Simulation summary

According to r²SCAN+rVV10, the band of the symmetric Si-Cl stretch of Cl bonded to Si (mixed with the motion of the slab's own bonds; skeletal bend at Si bonded to three Cl and O; one mode per cell) at the reacting site after the step O-H* + Si(nPr)Cl3 → O-SiCl3* + C3H8 on α-cristobalite SiO2(101) with 4.9 single silanols per nm² (1.6 nm² cell) (remark: the product may have lower forms) has an average length of the stretching bonds of 2.025 Å and a Cartesian force constant of the bonded pair projected onto the bond axis of 15.8 eV/Å².
At the CCSD(T)//ωB97X-D3(BJ) level, the gas-phase dissociative electron attachment e⁻ + Sc(NH2) → Sc + NH2⁻ (remark: not checked against measurements; spin-contaminated) shows an E_th (thermochemical, 0 K) of 3.07 eV.
At the LAK on r²SCAN geometries level, a Zn atom (neighbours O at 1.96, 2.01, 2.15, 2.20 and 2.41 Å; H at 1.81 Å; nearest metal Zn at 2.82 Å; 1.81 Å from the defect) at interstitial H (charge 0; as H on metal; nearest metals Zn at 1.8 Å, Zn at 1.8 Å, Ga at 2.9 Å, Ga at 2.9 Å and Zn at 3.2 Å) in amorphous 1:3:6 indium-gallium-zinc oxide (remark: a learned potential made the glass; the structure isn't a minimum in HSE06; this form is never the stable one in HSE06) shows a s-orbital spin population in the atom's PAW sphere of -0.004 electrons, an atomic p spin population (PAW sphere) of 0.009 electrons and an on-site d spin population (PAW sphere) of 0.050 electrons.
At the r²SCAN+rVV10 level, a short-circuited ZrN(111)/HfO2(001)/ZrN(111) capacitor with a polar Pca2_1 film and N-terminated electrodes (8 cation planes thick, rock-salt ZrN strained to fit the film, abrupt single-domain model, polarization counted from cubic fluorite, planes counted from the interface that the polarization points away from) (remark: not checked against measurements; the electrode is strained by up to 6.9%; an electrode reconstructed) shows a mean Bader charge per cation in cation plane 7 of 2.66 e and a mean Bader charge per cation in cation plane 8 of 2.58 e.
At the optB86b-vdW level, R-stacked bilayer WS2 sliding from the AbA BcB to the AbA CaC configuration (under a vertical pressure of 1 GPa, sites lettered from the bottom, anions in capitals) (remark: not checked against measurements) shows a lattice constant (fixed at the monolayer value) of 3.168 Å, a change in the vacuum-to-vacuum electric potential difference, top minus bottom of 145.9 mV, an out-of-plane 2D switchable polarisation (magnitude of ΔP_z/2) of 0.646 pC/m, a 2D elastic tensor component C11 of one layer of 151.2 N/m and a 2D elastic tensor component C12 of one layer of 31.5 N/m.
At the HSE06 (relaxed in HSE06) level, interstitial Cl in amorphous In-Zn oxide (In:Zn = 1:1) (at a site where it rests at charge -1 as a chloride ion, with Cl bonded to In at 2.59 Å, Zn at 2.73 Å, Zn at 2.74 Å, In at 2.85 Å, Fermi level at the conduction band minimum, against ½Cl2) (remark: a learned potential made the glass; not checked against measurements; one site in one model) shows a formation energy in charge state -1 of -0.56 eV.
According to r²SCAN+rVV10, tetragonal (P42/nmc) ZrO2 with Lu on 18.8% of the cation sites and compensating vacancies on 4.69% of the O sites (stress-free, one quasi-random Zr26Lu6O61 cell) (remark: nearer to cubic than to tetragonal) has an average QTAIM atomic charge of Lu of 2.23 e, an average QTAIM atomic charge of Zr of 2.69 e and an average QTAIM atomic charge of O of -1.37 e.
According to rev-vdW-DF2, the surface reaction CH2NH2_ads → CH2_ads + NH2_ads on tetragonal WSi2(112), Si termination (remark: not checked against measurements; the surface itself rearranges) has an energy change of the surface reaction, each species adsorbed on its own of -0.81 eV.
According to r²SCAN+rVV10, the reaction C2H5S2* + H* → ethanedithiol at a full inhibitor layer of 1,2-ethanedithiol (bound by ethanedithiol + OH* → C2H5S2* + H2O; 2.7 per nm²) on amorphous Al2O3 with 7.2 OH per nm² (1.11 nm² cell) (remark: one patch of a glass that a learned potential made; the reference surface relaxed to a lower form; the slab has a lower form) has a Bader charge of the reacting O atom at the transition state of -1.59 e and a Bader charge of the reacting H atom at the transition state of 0.42 e.
According to ωB97M-V/SMD//B3LYP-D4 with no outer waters, the aqueous conversion of [LaF2(H2O)6]⁺ (dodecahedral, singlet) to [LaF2(H2O)5]⁺ (capped trigonal prismatic, singlet) (balanced by liquid water) (remark: not checked against measurements) has a ΔG°(25 °C) of 0.8 kJ mol⁻¹.
According to r2SCAN, Ni at the Ga position (NiGa) in zinc-blende gallium(III) phosphide (remark: this charge state isn't settled) has a net atomic charge of Ni from Bader analysis, defect charge state +1 of 0.27 e.
At the r²SCAN+rVV10 level, the monoclinic polymorph of Hf0.5Zr0.5O2 (space group P21/c) (clamped to the polar phase's (001) plane at -3% biaxial strain, in its own lowest orientation, one quasi-random Hf16Zr16O64 cell) (remark: not checked against measurements) shows a mean static dielectric constant at fixed strain of 17.4, a clamped out-of-plane static dielectric constant with the long axis normal to the film and the 2-fold axis in-plane of 15.0, an ε_∞ (mean) of 4.78, a smallest eigenvalue of the static ε_r tensor at zero strain change of 14.7, an intermediate principal static dielectric constant at constant strain of 18.1 and a greatest principal value of the static relative permittivity tensor at zero strain change of 19.2.
According to r²SCAN on r²SCAN+rVV10 geometries, Ba in place of Pb at the 180° domain wall on (100) in tetragonal PbTiO3 (with a and b clamped to SrTiO3, charge 0, defect at (0, 0, 0) of the non-polar parent's cell, one defect per 65 Å² of wall) (remark: not checked against measurements) has a defect binding energy at the domain wall, where positive values favour binding of 0.174 eV and an absolute difference in defect energy between the two domains of 0.001 eV.
According to PBE0-D3(BJ)//ωB97X-D3(BJ), the gas-phase dissociative electron attachment e⁻ + Si(NH2)(OMe)2 → Si(NH2)(OMe) + OCH3⁻ (remark: not checked against measurements) has an E_th (thermochemical, 0 K) of 1.37 eV.
At the rev-vdW-DF2 on r²SCAN+rVV10 geometries level, one He atom in amorphous hydrogenated silicon carbide (a-SiC:H) containing 42 at.% hydrogen (Si40C44H60 model) (at one cell's lowest site, centred 2.89 Å from the nearest atom of the undisturbed glass, closest contact He to H 2.89 Å) (remark: not checked against measurements; the glass is a bond-switching model) shows a gas insertion energy E_ins (w.r.t. the free gas, negative for binding) of -0.07 eV.
At the rev-vdW-DF2 level, AlH(CH3)Cl* ⟶ Al(CH3)Cl* + H* at the Al-terminated (110) facet of γ-phase TiAl shows a d(Al–H) at the transition state for the bond being cleaved of 2.04 Å, an abs(ν_imag) at the TS, rigid slab of 304 cm^-1, a transition-state net Bader charge of the adsorbate of -1.15 e and a ZPE difference between transition state and initial state of -0.07 eV.
According to transition-state theory on r²SCAN+rVV10, dimethylbis(methylcyclopentadienyl)hafnium adsorbed on a full inhibitor layer of acetylacetone (enol) (bound by Hacac + NH2* → C5H7O2* + NH3; 3.4 per nm²) on amorphous Si3N4 with 4.3 NH2 and 4.3 NH per nm² (1.16 nm² cell) (remark: not checked against measurements; one patch of a glass that a learned potential made; the slab has a lower form; with estimated vibrations) has an activation energy of non-dissociative desorption at 250 °C (Arrhenius) of 0.65 eV, a log10 of the desorption prefactor of the molecularly adsorbed species in s⁻¹ at 250 °C of 18.4, a decadic logarithm of the molecular desorption rate constant in s⁻¹ at 150 °C of 10.6, a decadic logarithm of the molecular desorption rate constant in s⁻¹ at 250 °C of 12.1 and a decadic logarithm of the molecular desorption rate constant in s⁻¹ at 350 °C of 13.1.
According to HSE06 on r²SCAN+rVV10 geometries, zinc-blende-type Al0.83Sc0.17N alloyed with Gd at a cation fraction of 8.33% (stress-free, one quasi-random Al36Sc8Gd4N48 cell) (remark: not checked against measurements) has a relative energy with respect to the wurtzite phase of 88.2 meV per formula unit.
At the r²SCAN+rVV10 level, the clean (110) surface of InP following HCl adsorption to a coverage of 8.2 molecules/nm² (1.47 nm² cell) (remark: a rebuilt layer, which a real surface needn't reach) shows a mean net atomic charge (Bader) of added Cl with 1 In neighbors of -0.61 e and a mean length of the Cl-In bonds formed by added Cl with In coordination number 1 of 2.365 Å.
According to PBE0-D3(BJ)/SMD//B3LYP-D4, the step [In(OH)3(NH2)]⁻ + HCl → [InCl(OH)3]⁻ + NH3 in aqueous medium (undissociated molecules at 1 mol/L in pure water, no explicit solvent) (remark: checked against only a few measurements) has a ΔG at 25 °C of -146.4 kJ mol⁻¹.
At the r²SCAN+rVV10 with PBEsol's Born charges and ε∞ level, a cell of 16 MgO formula units in the NaCl structure with 4 Ca substituting for Mg (one quasi-random cell, stress-free, space group P1, pseudocubic axes a ≤ b ≤ c, single domain at 0 K and fixed strain) (remark: this method missed its lab check; r2SCAN+rVV10 misses the rise in permittivity seen in real (Be,Mg)O films) shows a lowest principal value of the static dielectric constant κ of 12.9, a second-largest eigenvalue of the total (electronic + ionic) dielectric tensor of 14.4 and a largest principal static dielectric constant of 15.7.
At the RPBE//rev-vdW-DF2 level, AlFI adsorbed on Al/Rh-terminated RhAl(110) (remark: the same calculation in rev-vdW-DF2 missed its lab check; a pose with a barely broken bond is lower; some starts fell apart, so it may be short-lived) shows a formation energy taking Al(s), HF(g), HI(g) and H2(g) as the reference states of -3.49 eV.
At the rev-vdW-DF2 level, CH2CHCHC adsorbed on Ni(111) shows a closest C(ads)–Ni(surf) contact of 1.83 Å, a maximum C–C bond distance in the adsorbate of 1.46 Å and a maximum C-H bond length within the adsorbate of 1.11 Å.
According to RPBE, RuSb (space group Pnma) (remark: not checked against measurements) has a (ħω_p,a)² of 8.02 eV², a bb component of the squared intraband plasma frequency, (ħω_p,bb)² of 18.3 eV² and a square of the intraband plasma energy along the c axis of 10.9 eV².
According to CCSD(T)//ωB97X-D3(BJ), the gas-phase dissociative ionization e⁻ + MnI(CO)2 → MnI(CO)⁺ + CO + 2 e⁻ (remark: not checked against measurements) has an E_th (thermochemical, 0 K) of 7.54 eV.
At the ωB97M-V//ωB97X-D3(BJ) level, the gas-phase ligand exchange TiF4 + BH3 → TiHF3 + BH2F (remark: not checked against measurements) shows a ΔH_rxn at 298 K of 40.7 kJ mol⁻¹, a ΔG_rxn (100 °C, 1 bar) of 30.7 kJ mol⁻¹, a ΔG_rxn (200 °C, 1 bar) of 28.2 kJ mol⁻¹, a ΔG_rxn (300 °C, 1 bar) of 25.8 kJ mol⁻¹ and a ΔG_rxn (400 °C, 1 bar) of 23.4 kJ mol⁻¹.
According to r2SCAN, a freestanding (100) thin film (t = 1.05 nm) of Ir-Al compound IrAl (space group Pm-3m) (7 atomic layers, both faces Al-terminated) (remark: magnetic here, unlike the bulk, perhaps spuriously) has an optimized spacing between layers 1 and 2, counted from the top surface of 1.474 Å, an optimized spacing between layers 2 and 3, counted from the top surface of 1.555 Å and an optimized spacing between layers 3 and 4, counted from the top surface of 1.514 Å.
According to HSE06 ΔSCF on r²SCAN+rVV10 geometries, a C atom (bonded to 2 O and C, and to Si of the surface) of intact adsorbed CF3COOH on bare Si(100), with buckled dimers (p(2×2)) (coverage 0.85 per nm²) (remark: not checked against measurements; at best metastable, as a reacted form is lower) has a BE(C 1s) − BE(C 1s, C bonded to 2 O and C in CF3COOH gas) of -4.29 eV.
At the r²SCAN+rVV10 level, the 180° DW on (21-30) in wurtzite-type BeO (an IDB* with a kink every 2½ cells, whose step moves those kinks, at +2% biaxial strain across the polar axis) (remark: this method missed its lab check) shows an expansion normal to the domain wall of 3 pm.
At the PBEsol on HSE06 geometries level, B at the Si position (BSi) in hafnon (hafnium orthosilicate) (charge 0, spin 1/2, about Cs symmetry, nucleus: Hf with 8 O at 2.11 to 2.33 Å, 3.94 Å from the atom with the most spin) (remark: the isotropic part lacks core polarization) shows a ¹⁷⁷Hf isotropic hyperfine parameter a_iso of -3.96 MHz and an axial part (A∥ − A_iso)/2 of the ¹⁷⁷Hf hyperfine tensor of 0.13 MHz.
According to r²SCAN+rVV10, one Mo atom on free-standing intact monolayer h-BN under 2% biaxial tension (where it lands) has a Bader charge on the Mo atom of 0.07 e, a Mo magnetic moment (Hirshfeld) of 5.68 μB, a total spin moment M_tot of 6 μB, a shortest molybdenum–nitrogen distance of 2.96 Å and a shortest molybdenum–boron distance of 3.28 Å.
At the harmonic transition-state theory on optB88-vdW//rev-vdW-DF2 level, splitting of chemisorbed MoOBr4 into adsorbed MoBr4 and an oxygen adatom on Si-terminated MoSi2(112) with the tetragonal structure (remark: the same calculation in rev-vdW-DF2 missed its lab check on barriers; a lower path, on which other bonds change too, may exist; only an estimate, as no saddle converged) shows a base-10 logarithm of the per-site reverse rate constant in s⁻¹ at 300 °C and unit coverages of 7.4 and a log10 of the reaction probability per gas-surface collision at 300 °C of 0.0.